Calculated properties

wurtzite AlN, defect pair of Al-site Mg and Al-site Li (Mg_Al–Li_Al), charge -1, spin 1, about Cs symmetry, nucleus: Al with 4 N at 1.87 to 1.91 Å, 5.0 Å from the atom with the most spin by HSE06 (remark: the isotropic part lacks core polarization) => ²⁷Al Fermi contact coupling A_iso -11.9 MHz, b(²⁷Al) = (A∥ − A_iso)/2 0.62 MHz
alpha-Al2O3, Al-site Au (Au_Al), charge 0, spin 1, about C3 symmetry, nucleus: Al with 6 O at 1.82 to 1.99 Å, 3.25 Å from the atom with the most spin, mean of 3 alike by DD-PBE0 on HSE06 geometries (remark: the isotropic part lacks core polarization) => ²⁷Al Fermi contact coupling A_iso -2.51 MHz, b(²⁷Al) = (A∥ − A_iso)/2 0.38 MHz